First-principles data

Q: What does optB88-vdW//rev-vdW-DF2 give for the reaction Rh(EtCp)(chd)* → Rh(chd)* + (EtCp)* on Rh(211) precovered with 11.2 H per nm² (1.78 nm² cell, chd: 1,3-cyclohexadiene) (remark: the same calculation in rev-vdW-DF2 missed its lab check on clean surfaces' barriers; the saddle has no imaginary mode on a rigid slab; an earlier saddle may be higher)?
A: The E_a from the adsorbed reactant is 0.15 eV and the energy of the activated complex relative to the reactant in the gas phase is -2.55 eV.